First-principles data

Task: estimate the PBEsol + Landauer transport result for B at 7.9 atoms per nm² sandwiched by CsCl-type RuAl(110) on either side (bottom-to-top order, close-packed directions parallel) (remark: the same calculation in r2SCAN missed its lab check on sharp joins of pure metals; an idealized interface).
Answer: specific resistance 1.24 fΩ m², mean probability of electron backscattering at the interface 62.8 % and Landauer conductance per unit area 0.5072 ×10¹⁵ S/m²

Q: What does r2SCAN give for the vacancy–Zr complex (V$_{\mathrm{Co}}$–Zr$_{\mathrm{Co}}$) in CaF2-type CoSi$_{2}$ (most stable configuration on the diffusion path) (remark: a rival form or path lies close; not checked against measurements)?
A: The lowest eigenvalue of the elastic dipole tensor (positive for lattice expansion) is 3.2 eV, the P$_{2}$, elastic dipole tensor eigenvalue with P$_{1}$ ≤ P$_{2}$ ≤ P$_{3}$ (positive for expansion) is 20.1 eV and the maximum eigenvalue of the elastic dipole tensor P$_{ij}$ (positive = expansive) is 22.2 eV.

Q: What does binary-encounter-Bethe (BEB) theory on Hartree-Fock orbitals with an ωB97M-V threshold give for gaseous Si(OMe)3(OCH2CF3) (name: trimethoxy(2,2,2-trifluoroethoxy)silane) (remark: not checked against measurements)?
A: The σ$_{max}$ (total electron-impact ionization) is 22.0 Å² and the incident electron energy at maximum ionization cross section is 96 eV.

Q: What does rev-vdW-DF2 give for antiparallel bilayer HfS$_{2}$ with AbC AcB stacking (under a normal load of 4 GPa, stacking sequence read from the bottom, uppercase = anion) (remark: not checked against measurements)?
A: The valence band maximum with respect to the top-surface vacuum level is -6.458 eV and the CBM vs. vacuum (top surface) is -5.340 eV.

Task: estimate the r²SCAN-D4/SMD//B3LYP-D4 result for the reaction HCl + Si(OH)$_{3}$(OB(OH)$_{2}$) → BCl(OH)$_{2}$ + Si(OH)$_{4}$ in aqueous solution (pure water as a continuum only, non-dissociated solutes at 1 mol/L) (remark: checked against only a few measurements).
Answer: Gibbs free energy of reaction at 25 °C 23.7 kJ/mol

Q: What does transition-state theory on HSE06-D3(BJ)//r²SCAN+rVV10 give for the reaction O-H* + HfCl4 → O-HfCl3* + HCl at a full inhibitor layer of tris(dimethylamino)(methyl)silane (bound by SiMe(NMe2)3 + H* → SiC5H15N2* + C2H7N; 1.4 per nm²) on amorphous SiO$_{2}$ film surface with an areal OH density of 4.1/nm² (A = 1.45 nm², P = 10 Pa) (remark: not checked against measurements; one patch of a glass that a learned potential made; the slab has a lower form; with estimated vibrations)?
A: The Arrhenius activation energy E$_{a}$ with the adsorbed state as initial state, T = 250 °C is 0.72 eV, the log10 of the rate constant from the adsorbed state in s⁻¹ at 250 °C is 6.2 and the decadic logarithm of the reaction probability per incident molecule at 250 °C is -3.1.

Q: What does HSE06 on r²SCAN geometries give for an O atom (bonded to 2 In and 2 Ga; to 3 In and 2 Ga without the defect; 3.89 Å from the defect) at an O vacancy (charge +2; the missing O was bonded to 2 In, 1 Ga and 1 Zn; nearest metals In at 2.3 Å, Zn at 2.4 Å, In at 2.5 Å, Ga at 2.8 Å and Zn at 3.3 Å) in InGaZnO$_{4}$ in the amorphous state (remark: such values missed their lab check; a learned potential made the glass)?
A: The C_Q (e²qQ/h) of ¹⁷O is -2.75 MHz.

Task: estimate the HSE06//r²SCAN+rVV10 result for H-adsorbed Ge(100) (θ = 12.5 H/nm², clean starting surface: p(2×2), buckled dimers) (surface area of 1.28 nm² per cell) (remark: a rebuilt layer, which a real surface needn't reach; r2SCAN+rVV10 missed its lab check on level shifts).
Answer: ΔV$_{vac}$ relative to the unmodified surface, referenced to the bulk-like potential in the slab interior -0.14 eV

Q: What does RPBE on rescaled r²SCAN geometries give for a free-standing 2.27 nm thick (110) film of WSi2 [I4/mmm] (10 atomic layers, 300 K, current along [1-1-1]) (remark: not checked against measurements)?
A: The ballistic Landauer conductance per width is 8.86 G₀/nm, the Sharvin conductance per unit area is 0.299 ×10¹⁵ S/m², the specific ballistic conductance (G/A) divided by its bulk value is 1.88 and the electrical conductivity normalized to the bulk value for the same constant relaxation time is 0.941.

Task: estimate the rev-vdW-DF2//r²SCAN+rVV10 result for HCOOH adsorbed on hydroxylated α-Al2O3(0001), with 15.3 bridging OH per nm² (coverage 0.73 per nm², intact) (remark: not checked against measurements).
Answer: E$_{slab}$+ads − E$_{slab}$ − E$_{ads}$,free -0.97 eV

Q: What does HSE06 on r²SCAN geometries give for an In atom (bonded to 5 O; 3.32 Å from the defect) at interstitial H (charge -1; as H on metal; nearest metals In at 1.9 Å, In at 2.0 Å, Zn at 3.1 Å, Zn at 3.2 Å and In at 3.3 Å) in amorphous oxide with a metal composition of In:Ga:Zn = 2:1:2 (remark: such values missed their lab check, which had only other elements; a learned potential made the glass; the structure isn't a minimum in HSE06; usually not the lowest form at this charge)?
A: The C_Q(¹¹⁵In) is 290 MHz.

Task: estimate the LAK + Boltzmann transport result for hcp Ru(11-20) substrate with a thin melt-and-quench RuO$_{2}$ coating (layer loading 41 atoms per square nanometre, mean of 2 model structures, 80 Å² cell in plane) (remark: the same calculation in r2SCAN missed its lab check; a learned potential made the layer).
Answer: diffuse scattering fraction 1 - p (0 for specular scattering) 0.773, current-direction-averaged slope of film resistivity versus inverse thickness per surface, thick-film limit 5.94 μΩ cm nm, Δρ·d per surface, thick-film limit, I ∥ [0001] 3.41 μΩ cm nm and Δρ·d per surface, thick-film limit, I ∥ [1-100] 8.46 μΩ cm nm